Simulation summary

1. 2H-WTe2 (P6_3/mmc), 2D sheet, number of layers: 4: rev-vdW-DF2 mean electron effective mass 0.44 electron masses